Computed values

Compound, Space group, Method, Result
CeNi2P2, "I4/mmm, no. 139", r²SCAN, interband ε2 (0.5 eV) 45; interband ε2 (0.75 eV) 64; interband ε2 (1 eV) 42; interband ε2 (1.25 eV) 29; interband ε2 (1.5 eV) 22; interband ε2 (2 eV) 16
Pd4InSn, "C2/m, no. 12", r²SCAN, mean interband ε2 from 800 to 2500 nm 13
BaSn2Bi3, Pmmn, r2SCAN+rVV10, permittivity at 633 nm (ε1) -0.65; permittivity at 633 nm (ε2) 21
Ta4Pt5Ge5, I-4, HSE06, computed band gap 1.67 eV